Ir<sub>3</sub>Te<sub>8</sub> (#148) was studied in DFT-PBEsol, where its bulk modulus equals 79 GPa.
Within DFT-PBEsol, Au4In7Sn (P-43m) is found to have a bulk modulus of 71 GPa.
Rb<sub>2</sub>VCl<sub>3</sub>F (#71) was studied in CHGNet 0.3.0 (machine-learned potential) (remark: not the ground state), where its bulk modulus equals 21 GPa.
Within MACE-MPA-0 (machine-learned potential), RbYSnBr<sub>6</sub> (#149) is found to have a bulk modulus of 10 GPa.
Within DFT-PBEsol, Zr3Ti3Ga2P (P-62m) is found to have a bulk modulus of 137 GPa.
Within DFT-r2SCAN, YTaGe (#129) is found to have a bulk modulus of 114 GPa.
CuAlBi (#186) was studied in DFT-PBEsol, where its bulk modulus equals 67 GPa.
CaSiGeO<sub>5</sub> (#15) was studied in rigid-ion Morse (force field), where its bulk modulus equals 156 GPa.
Mg2Nb2O7 (C2/m) was studied in DFT-PBEsol, where its bulk modulus equals 107 GPa.
In5PAs3Sb (R3m) was studied in PET-OMat-S (machine-learned potential), where its bulk modulus equals 46 GPa.
Na<sub>3</sub>Ba<sub>2</sub>CaP<sub>2</sub>As (#38) was studied in PET-MAD-S 1.6 (machine-learned potential), where its bulk modulus equals 37 GPa.
Within DFT-PBEsol, Ni<sub>6</sub>Ge<sub>2</sub>Si (#189) is found to have a bulk modulus of 187 GPa.
Within SevenNet-l3i5 (machine-learned potential), LiBaSrCuO<sub>4</sub> (#47) is found to have a bulk modulus of 77 GPa.
Within PET-OMat-S (machine-learned potential), ZrNbBi (#139) is found to have a bulk modulus of 98 GPa.
Within DFT-PBEsol, ordered Ba<sub>0.5</sub>Ca<sub>0.5</sub> (#221) is found to have a bulk modulus of 12 GPa.
Within DFT-PBEsol, CsRbTe2 (Pmc21) is found to have a bulk modulus of 14 GPa.
AgAlO<sub>2</sub> (#122) was studied in DFT-r2SCAN, where its bulk modulus equals 127 GPa.
Zr<sub>5</sub>Cd (#65) was studied in DFT-PBEsol, where its bulk modulus equals 99 GPa.
Within DFT-PBEsol, Mn2Fe4AlSn5 (Immm) is found to have a bulk modulus of 128 GPa.
Rb<sub>3</sub>AuI<sub>2</sub> (#71) was studied in DFT-PBEsol, where its bulk modulus equals 11 GPa.
Within DFT-PBEsol, WGeSi (#65) is found to have a bulk modulus of 212 GPa.
Within DFT-PBEsol, ScAgSSe (#8) is found to have a bulk modulus of 72 GPa.
ZrNbP (#139) was studied in DFT-HSE06, where its bulk modulus equals 180 GPa.
Within PET-OMAD-S (machine-learned potential), MgCd2S3 (I-4m2) is found to have a bulk modulus of 58 GPa.
Within PET-OMat-S (machine-learned potential), WMoRu2 (Pmmm) is found to have a bulk modulus of 276 GPa.
MgY<sub>2</sub>Li (#99) was studied in PET-OMat-S (machine-learned potential), where its bulk modulus equals 32 GPa.
Within PET-OMat-S (machine-learned potential), ordered LaCN<sub>2</sub>I<sub>0.5</sub>Br<sub>0.5</sub> (#6) is found to have a bulk modulus of 66 GPa.
CuAg (#187) was studied in SevenNet-0 (machine-learned potential), where its bulk modulus equals 101 GPa.
Mn<sub>3</sub>Si (#194) was studied in DFT-r2SCAN (remark: not the ground state; doubtful), where its bulk modulus equals 132 GPa.
MgLuNO (#51) was studied in DFT-PBEsol, where its bulk modulus equals 131 GPa.
Within HISS, MgNi<sub>2</sub>Ga (#123) (remark: doubtful: it relaxed to a cell whose proportions differ from the given one's by over 8%) is found to have a bulk modulus of 138 GPa.
Within DFT-PBEsol, CsMg<sub>2</sub>Cd<sub>2</sub>As<sub>3</sub> (#99) is found to have a bulk modulus of 30 GPa.